DFT results

When Nb$_{11}$Ti (Cmmm, orthorhombic) is calculated with HISS, the atomic volume is 17.8 Å^3/atom.